Calculations on Ca7Sb3N2 (Cmmm) with r²SCAN yield a number of electrons in occupied 5s states per Sb atom of 1.8, a band center ε_5s − EF of occupied Sb states of -8.49 eV, a number of electrons in occupied 5p states per Sb atom of 4.7, a band center ε_5p − EF of occupied Sb states of -1.60 eV, a number of electrons in occupied 2p states per N atom of 4.9 and a band center ε_2p − EF of occupied N states of -1.46 eV.
Calculations on Mn2Si (P-62m) with r²SCAN yield a number of electrons in occupied 3d states per Mn atom of 5.8, a band center ε_3d − EF of occupied Mn states of -2.33 eV, a number of electrons in occupied 3p states per Si atom of 3.2 and a band center ε_3p − EF of occupied Si states of -3.88 eV.
Calculations on ScZr2Au3 (Cmmm) with r²SCAN yield a number of electrons in occupied 3d states per Sc atom of 1.8, a band center ε_3d − EF of occupied Sc states of -2.52 eV, a number of electrons in occupied 4d states per Zr atom of 3.1, a band center ε_4d − EF of occupied Zr states of -2.26 eV, a number of electrons in occupied 5d states per Au atom of 9.5 and a band center ε_5d − EF of occupied Au states of -5.26 eV.
Calculations on Sr2Y2Sn2S (I4/mmm) with r²SCAN yield a number of electrons in occupied 3p states per S atom of 4.7 and a band center ε_3p − EF of occupied S states of -5.25 eV.
Calculations on Rb2KHfOF5 (I4mm) with r²SCAN yield a number of electrons in occupied 2p states per O atom of 5.0, a barycentre of the filled part of the O 2p band referenced to the valence band edge Ev of -0.15 eV, a number of electrons in occupied 2p states per F atom of 5.7 and a barycentre of the filled part of the F 2p band referenced to the valence band edge Ev of -3.31 eV.
With r²SCAN, we obtain for V2FeRuSb2 (Pm) a number of electrons in occupied 5s states per Sb atom of 1.5, a band center ε_5s − EF of occupied Sb states of -10.46 eV, a number of electrons in occupied 5p states per Sb atom of 3.6 and a band center ε_5p − EF of occupied Sb states of -4.00 eV.
Calculations on NiAgIn4 (P4/mmm) with r²SCAN yield a number of electrons in occupied 3d states per Ni atom of 8.9, a band center ε_3d − EF of occupied Ni states of -1.75 eV, a number of electrons in occupied 4d states per Ag atom of 9.7, a band center ε_4d − EF of occupied Ag states of -5.64 eV, a number of electrons in occupied 5s states per In atom of 1.2 and a band center ε_5s − EF of occupied In states of -5.69 eV.
With r²SCAN, we obtain for TaFeCoPt (Pmmm) a number of electrons in occupied 5d states per Pt atom of 8.9 and a band center ε_5d − EF of occupied Pt states of -4.81 eV.
With r²SCAN, we obtain for EuPd2Pt3 (P6/mmm) a number of electrons in occupied 5d states per Eu atom of 1.6, a band center ε_5d − EF of occupied Eu states of -3.16 eV, a number of electrons in occupied 4f states per Eu atom of 6.8, a band center ε_4f − EF of occupied Eu states of -0.31 eV, a number of electrons in occupied 4d states per Pd atom of 9.2 and a band center ε_4d − EF of occupied Pd states of -2.83 eV.
With r²SCAN, we obtain for Au2ZnSn2 (P21/m) a number of electrons in occupied 5d states per Au atom of 9.7, a band center ε_5d − EF of occupied Au states of -5.11 eV, a number of electrons in occupied 3d states per Zn atom of 10, a band center ε_3d − EF of occupied Zn states of -7.83 eV, a number of electrons in occupied 5s states per Sn atom of 1.7 and a band center ε_5s − EF of occupied Sn states of -6.97 eV.
Calculations on C24H12B2N4O4 (P-1) with r²SCAN+rVV10 yield a number of electrons in occupied 2p states per O atom of 4.6, a barycentre of the filled part of the O 2p band referenced to the valence band edge Ev of -5.17 eV, a number of electrons in occupied 2p states per N atom of 3.5 and a barycentre of the filled part of the N 2p band referenced to the valence band edge Ev of -3.67 eV.
With r²SCAN, we obtain for TlAcTa2O7 (P4/mmm) a number of electrons in occupied 6s states per Tl atom of 1.9, a barycentre of the filled part of the Tl 6s band referenced to the valence band edge Ev of -2.74 eV, a number of electrons in occupied 6p states per Tl atom of 0.4, a barycentre of the filled part of the Tl 6p band referenced to the valence band edge Ev of -2.65 eV, a number of electrons in occupied 6d states per Ac atom of 1.0 and a barycentre of the filled part of the Ac 6d band referenced to the valence band edge Ev of -2.69 eV.
With r²SCAN+rVV10, we obtain for CsAgZnCl4 (P21/m) a number of electrons in occupied 5p states per Cs atom of 6.0, a barycentre of the filled part of the Cs 5p band referenced to the valence band edge Ev of -6.94 eV, a number of electrons in occupied 4d states per Ag atom of 9.9, a barycentre of the filled part of the Ag 4d band referenced to the valence band edge Ev of -1.50 eV, a number of electrons in occupied 3d states per Zn atom of 10 and a barycentre of the filled part of the Zn 3d band referenced to the valence band edge Ev of -5.77 eV.
Calculations on Zr6CON (P42nm) with r²SCAN yield a number of electrons in occupied 2p states per N atom of 4.1 and a band center ε_2p − EF of occupied N states of -4.90 eV.
Calculations on LaAu2GaAl (P4/nmm) with r²SCAN yield a number of electrons in occupied 4s states per Ga atom of 1.3, a band center ε_4s − EF of occupied Ga states of -6.52 eV, a number of electrons in occupied 4p states per Ga atom of 2.4, a band center ε_4p − EF of occupied Ga states of -2.85 eV, a number of electrons in occupied 3p states per Al atom of 2.3 and a band center ε_3p − EF of occupied Al states of -3.13 eV.
Calculations on Si2Te2I (P-1) with r²SCAN+rVV10 yield a number of electrons in occupied 3p states per Si atom of 2.6, a number of electrons in occupied 5s states per Te atom of 1.8, a barycentre of the filled part of the Te 5s band referenced to the valence band edge Ev of -10.77 eV, a number of electrons in occupied 5p states per Te atom of 4.2, a barycentre of the filled part of the Te 5p band referenced to the valence band edge Ev of -2.34 eV and a number of electrons in occupied 5p states per I atom of 5.2.
With r²SCAN, we obtain for Y3Mg7Ir4 (C2/m) a number of electrons in occupied 4d states per Y atom of 2.2, a band center ε_4d − EF of occupied Y states of -2.44 eV, a number of electrons in occupied 5d states per Ir atom of 8.6 and a band center ε_5d − EF of occupied Ir states of -2.33 eV.
Calculations on Hf4SiAs (P4/mcc) with r²SCAN yield a number of electrons in occupied 5d states per Hf atom of 3.1, a band center ε_5d − EF of occupied Hf states of -2.08 eV, a number of electrons in occupied 3p states per Si atom of 3.0, a band center ε_3p − EF of occupied Si states of -3.61 eV, a number of electrons in occupied 4s states per As atom of 1.5 and a band center ε_4s − EF of occupied As states of -12.48 eV.
Calculations on Y8PtIn3 (P63mc) with r²SCAN yield a number of electrons in occupied 5p states per In atom of 2.7 and a band center ε_5p − EF of occupied In states of -1.90 eV.
With r²SCAN+rVV10, we obtain for FrHI4 (P-1) a number of electrons in occupied 1s states per H atom of 0.7, a barycentre of the filled part of the H 1s band referenced to the valence band edge Ev of -4.57 eV, a number of electrons in occupied 5p states per I atom of 5.2 and a barycentre of the filled part of the I 5p band referenced to the valence band edge Ev of -1.44 eV.
Calculations on cubic Y2O3 with r²SCAN yield a number of electrons in occupied 4d states per Y atom of 1.2, a barycentre of the filled part of the Y 4d band referenced to the valence band edge Ev of -1.88 eV, a number of electrons in occupied 2p states per O atom of 4.9 and a barycentre of the filled part of the O 2p band referenced to the valence band edge Ev of -1.33 eV.
With r²SCAN, we obtain for La3PdSi3 (Imm2) a number of electrons in occupied 3p states per Si atom of 2.9 and a band center ε_3p − EF of occupied Si states of -2.48 eV.
Calculations on ThNCl (P4/nmm) with r²SCAN yield a number of electrons in occupied 3p states per Cl atom of 5.4 and a barycentre of the filled part of the Cl 3p band referenced to the valence band edge Ev of -3.53 eV.
With r²SCAN, we obtain for SrCuSn6 (P4/mmm) a number of electrons in occupied 3d states per Cu atom of 9.7, a band center ε_3d − EF of occupied Cu states of -3.44 eV, a number of electrons in occupied 5s states per Sn atom of 1.6, a band center ε_5s − EF of occupied Sn states of -6.88 eV, a number of electrons in occupied 5p states per Sn atom of 2.6 and a band center ε_5p − EF of occupied Sn states of -3.23 eV.